Simulation summary

When hexagonal In2AuIrMg4 (No. 187) is calculated with r2SCAN+rVV10, the DOS within ~0.2 eV of EF is 0.341 states/eV per atom.

We ran WC on VO2(R) and found that its DOS within ~0.2 eV of EF is 0.507 states/eV per atom, its spin polarization near EF is 91.48 % and its highest spin magnetic moment among all atomic sites is 0.812 Bohr magnetons.

When tetragonal VHfTa2N4 (No. 99) (lattice fixed to that of Ta2NbVN4) is calculated with vdW-DF3-opt2, the DOS within ~0.2 eV of EF is 0.476 states/eV per atom.

When C11b PdTi2 is calculated with PBEsol, the DOS within ~0.2 eV of EF is 0.618 states/eV per atom and the average Fermi velocity is 4.148 10⁵ m/s.

When orthorhombic Zn2Ag2CaSrSi4 (No. 21) is calculated with PBEsol, the DOS within ~0.2 eV of EF is 0.236 states/eV per atom, the Voigt–Reuss–Hill shear modulus is 52.00 GPa, the Young's modulus (Voigt–Reuss–Hill average) is 128.7 GPa, the Poisson's ratio (Hill) is 0.237, the longitudinal acoustic velocity (polycrystalline average) is 5.353 km/s and the polycrystalline transverse sound velocity is 3.141 km/s.

When tetragonal CdFe2Y3 (No. 123) is calculated with r²SCAN (remark: doubtful: it relaxed to a cell whose proportions differ from the given one's by over 8%), the DOS within ~0.2 eV of EF is 0.918 states/eV per atom, the spin polarization near EF is -12.89 %, the Voigt–Reuss–Hill shear modulus is 31.41 GPa, the Young's modulus (Voigt–Reuss–Hill average) is 80.27 GPa, the elastic stiffness constant C11 is 90.94 GPa and the elastic stiffness constant C12 is 50.91 GPa.

We ran PBEsol on monoclinic Zn4ScY (No. 12) (lattice fixed to that of YScAg4) and found that its DOS within ~0.2 eV of EF is 0.701 states/eV per atom.

We ran MS-PBEl on γ′-PdFe3N and found that its DOS within ~0.2 eV of EF is 0.666 states/eV per atom, its spin polarization near EF is -75.05 % and its highest spin magnetic moment among all atomic sites is 2.750 Bohr magnetons.

We ran HSE06 on epsilon-TaN (No. 189) (+1.6% biaxial strain in (0001), no Poisson relaxation) and found that its DOS within ~0.2 eV of EF is 0.070 states/eV per atom, its strain energy is 14.24 meV atom⁻¹ and its mean in-plane normal stress in the tension-positive convention is 12.26 GPa.

When Si3C2Ge (I-4m2) (+3% biaxial strain in the (100) plane) is calculated with rVV10, the DOS within ~0.2 eV of EF is 0.153 states/eV per atom.

When monoclinic TiHf2SSe5 (No. 8) (at p = 1.5 GPa) is calculated with rVV10, the DOS within ~0.2 eV of EF is 0.144 states/eV per atom.

When HgS (Fm-3m) (on the lattice of PbS) is calculated with LDA, the DOS within ~0.2 eV of EF is 0.590 states/eV per atom and the average Fermi velocity is 4.630 10⁵ m/s.

We ran r2SCAN+SOC on trigonal TaVCSe2 (No. 156) (+0.75% biaxial strain parallel to (11-20)) and found that its DOS within ~0.2 eV of EF is 0.224 states/eV per atom.

We ran PBEsol on Pt6AgSb (Fm-3m) (on the lattice of Pt6CuSb) and found that its DOS within ~0.2 eV of EF is 0.710 states/eV per atom.

We ran LDA (VWN) on In2AgZn (Pm) and found that its DOS within ~0.2 eV of EF is 0.320 states/eV per atom.

We ran WC on rhombohedral AlV2C (No. 160) and found that its DOS within ~0.2 eV of EF is 0.541 states/eV per atom and its average Fermi velocity is 3.176 10⁵ m/s.